DFT results

Within r²SCAN, ScHfBi (space group #129) is found to have a crystallographic density Dx of 9.938 g/cm^3, an average nearest-neighbor distance ⟨dNN⟩ of 3.026 Å, a cell length a of 4.290 Å, a cell length c of 7.851 Å and a mean distance d_avg of the 9 nearest atoms from the Bi site of 3.077 Å.

Ba2NbO4 (space group #139) was studied in LDA, where its formation energy from the elements equals -3.37 eV per atom.